Computed values

Compound  Space group  Case  Functional  Remark  Result
PtPd$_{3}$Au$_{2}$  P4/mmm  -  r2SCAN+SOC  -  mean atomic volume 15.7 Å³ per atom
VHf2TaC4  R-3m  neutral N interstitial, 32-atom cell, from the pure elements  PET-OMat-S (machine-learned potential)  -  formation energy 2.12 eV
Cr$_{3}$Rh$_{4}$  C2/m  manganese dopant on a chromium site (MnCr) (next to 5 Cr and 7 Rh), 16.7% Mn doping  PBEsol+DMFT  -  maximum long-time d-shell magnetic moment in the paramagnetic phase 2.032 Bohr magnetons; max. d-shell μ$_{inst}$ 2.805 Bohr magnetons
(11$\bar{2}$0) Pt$_{3}$Ni$_{4}$ surface  R$\bar{3}$m  slab thickness = 5.3 Å  DFT-PBEsol  -  vacuum work function 5.06 eV
(10$\bar{1}$1) Cu$_{6}$Zn surface  R$\bar{3}$  slab thickness = 12.7 Å  r2SCAN+D3(BJ)  -  E$_{surf}$ 2.43 J/m²
Ca3MgN  Pm-3m  Pb substituting for Mg, 1 in 8  MACE-MPA-0 (machine-learned potential)  -  substitutional energy -1.86 eV
Y$_{3}$ZnGa$_{3}$Ge$_{2}$  P31m  neutral germanium monovacancy (VGe), periodic cell with 27 atoms  vdW-DF3-opt2  -  average DOS within approximately ±0.4 eV of the Fermi level 0.455 states/eV per atom
BaAgSbSe$_{3}$  P2$_{1}$/m  -  PET-OMat-S+D3(BJ) (machine-learned potential)  -  mean atomic volume 27.0 Å³ per atom
TiNb$_{5}$Mo$_{6}$  Immm  neutral niobium monovacancy (VNb) (site 3 of 3), relative to the pure elements, supercell of 24 atoms  MACE-MPA-0 (machine-learned potential)  -  formation energy 4.32 eV
FeIr$_{2}$Rh  I4/mmm  -  r2SCAN+rVV10  -  net spin moment 0.87 μB per atom
Sr$_{3}$Cu$_{2}$O$_{5}$  Immm  -  DFT-PBEsol  -  elastic-constant Debye temperature T$_{D}$ 459.0 K
PtPdSi  Cm  neutral palladium monovacancy (VPd) (11-fold site), relative to the pure elements, supercell of 27 atoms  DFT-PBEsol  -  formation energy 1.30 eV
(100) IrIn$_{3}$ surface  Pnma  slab thickness = 11.2 Å  PET-OMAD-S (machine-learned potential)  -  E$_{surf}$ 1.12 J/m²
RuCu$_{3}$Al$_{4}$  P4/mmm  silicon dopant on an aluminum site (SiAl), 1 out of 16  r2SCAN+D3(BJ)-ATM  -  average DOS within approximately ±0.4 eV of the Fermi level 0.312 states/eV per atom
(100) ordered InAs$_{0.2}$Sb$_{0.8}$ surface  I$\bar{4}$  slab thickness = 10.2 Å  DFT-r2SCAN  doubtful: the cells may differ in a second way, such as a distortion that only some of them made, so their differences needn't come from the stated change  ionization energy 4.94 eV
RbPb$_{2}$Br$_{5}$  Fmmm  indium dopant on a lead site (InPb), 1 out of 8  DFT-PBEsol  -  total spin moment per cell 1 Bohr magnetons; maximum local spin moment 0.323 Bohr magnetons